Simulation summary

compound  case  method  remark  result
reaction C6H6* → cyclo[CCHCHCHCHCH]* + H* on Si-terminated Mo3Si(110)  -  rev-vdW-DF2  this method missed its lab check  activation barrier from the adsorbed reactant 1.01 eV; energy of the transition state relative to the gas-phase reactant 0.49 eV
F-terminated α-quartz SiO₂(0001) (9.7 F/nm²)  etch step (*O)SiF3 + HF(g) + HF(g) → *OH + HF(g) + SiF4(g) (HF breaking the last Si-O back bond, with a second HF as the proton's relay; once the site has reacted with 1 HF), 1.44 nm² surface cell  HSE06-D3(BJ)//r2SCAN+rVV10 with a ωB97M-V cluster correction  r2SCAN+rVV10 missed its lab check on barriers; a higher saddle may lie on the way; a lower adsorbed state, with the proton already passed, may exist; the saddle covers only a later part of the step  activation barrier (from the adsorbed state) 1.38 eV
gaseous SiCl2(NH2Me)  -  PBE0-D3(BJ)  -  Si-Cl distance (centre to ligand) 2.150 Å; Si-N distance (centre to ligand) 2.017 Å; intrinsic atomic orbital charge on the central Si 0.49 e; Bader charge on the central Si 1.52 e
reaction of Al(CH₃)₃ with H₂O₂ to form Al(CH₃)₂(OOH) and CH₄ in the gas phase  -  r2SCAN-D4//ωB97X-D3(BJ)  -  reaction enthalpy at 298 K -164.9 kJ/mol
OH-terminated amorphous Al₂O₃ (7.2 OH nm⁻²)  reaction OH* + PhPO3H2 → C6H6O3P* + H2O (PhPO3H2 = phenylphosphonic acid), 1.11 nm² supercell  ωB97M-V//r2SCAN+rVV10  r2SCAN+rVV10 missed its lab check on barriers; one patch of a glass that a learned potential made; the slab has a lower form  transition-state energy (relative to the separated reactants) -2.09 eV
Ag diffusion within the Σ5 symmetric tilt grain boundary with (310) boundary plane and [001] tilt axis in fcc Au  -  DFT-PBEsol  the same calculation in r2SCAN missed its lab check  migration barrier of the pair of substitutional Ag and a vacancy on Au sites (along [001]) 0.70 eV
vacancy-compensated Zn-doped wurtzite AlN (Zn on 18.8% of cation sites, vacancies on 6.25% of N sites)  fully relaxed Al₃₉Zn₉N₄₅ supercell, one special quasi-random structure  DFT-PBEsol  the same calculation in r2SCAN+rVV10 missed its lab check  electromechanical coupling kt² 7.4 %
fluorinated monoclinic HfO2(-111), with 18.3 F per nm²  O atom (bonded to C; one of 5 alike) of intact adsorbed Mo(CO)6, coverage 0.76 per nm²  PBEsol ΔSCF on r2SCAN+rVV10 geometries  its lab check passed, but had no case like this; the surface is metastable, as it has a lower form; a bond of the surface opens  core-level O 1s binding energy (from the vacuum level of the adsorbate-free surface, calibrated to one measured line) 539.64 eV; core-level O 1s binding-energy shift (relative to the substrate's own line) 1.81 eV
bare Ru(0001) slab  HfCl4 adsorbed on a full inhibitor layer of pentanenitrile (bound by BuCN → C5H8N* + ½ H2; 2.5 per nm²), 1.57 nm² supercell  transition-state theory on rev-vdW-DF2//r2SCAN+rVV10  not checked against measurements; the inhibitors move aside, over an unknown barrier; with estimated vibrations  Arrhenius activation energy of molecular desorption (250 °C) 1.86 eV; log10 of the rate constant of molecular desorption in s⁻¹ (150 °C) -4.5; log10 of the rate constant of molecular desorption in s⁻¹ (250 °C) -0.3; log10 of the rate constant of molecular desorption in s⁻¹ (350 °C) 2.6
the C40 TaSi2(0001) / 3.4 O atoms per nm² / C40 TaSi2(0001) junction  listed from the bottom up, close-packed rows parallel  RPBE  the same calculation in r2SCAN missed its lab check; an idealized interface; the parted faces rebuild  work of separation (at the weakest cut) 2.37 J/m²
SiH₃CH₂CHCH₂* dissociation to SiH₂CH₂CHCH₂* + H* on Si-terminated RhSi(011), a MnP-type structure indexed with b < a < c  -  r2SCAN+rVV10//rev-vdW-DF2  not checked against measurements  reaction energy (each species adsorbed separately) -1.34 eV
initially bare amorphous InGaZnO4, after adsorbing 7.7 HF per nm²  removal of one surface atom as InF3(g), 1.16 nm² cell  HSE06//r2SCAN+rVV10  not checked against measurements; a rebuilt layer, which a real surface needn't reach; an upper bound; one patch of a glass that a learned potential made  removal energy (at the easiest site found, with any ligands taken from the surface) 3.92 eV